First-principles data

Formula	Symmetry	Case	Theory	Remark	RPBE transition-state energy for N2 dissociation [eV]
Dy4Sb3Se	Cmmm, orthorhombic	(010) face	RPBE	on the Dy2SbSe side of (010), next to Dy and Sb, at a higher saddle than the lowest, with the bond at 1.40 Å	2.694
GdCo2Ni2B	Cmm2, orthorhombic	(111) face	RPBE	on the Gd side of (111), next to Co and Gd, at a higher saddle than the lowest, with the bond at 1.27 Å	0.778
Li2IrSi3	P6_3/mmc, hexagonal	(10-10) face	RPBE	on (10−10), next to Li and Si, at a higher saddle than the lowest, with the bond at 1.55 Å	2.367
Hf3TiN2	Amm2, orthorhombic	(001) face	RPBE	on the Ti side of (001), next to Hf and Ti, at a higher saddle than the lowest, with the bond at 1.85 Å	-0.95
Y2Zn3Si	Pmc2_1, orthorhombic	(112) face	RPBE	on the second side of (112), next to Si, Y and Zn, at a higher saddle than the lowest, with the bond at 2.01 Å	0.516